LAK ΔSCF on r2SCAN geometries gives an In atom (neighbours O at 2.05, 2.09, 2.13, 2.19 and 2.25 Å; nearest metal Ga at 3.07 Å) in amorphous In-Ga-Zn oxide (In:Ga:Zn = 1:3:6) (defect-free, quenched sample 2) (remark: not checked against measurements; a learned potential made the glass) a core-electron binding energy shift ΔCEBE of In 3d from the In mean in the defect-free film of 0.25 eV.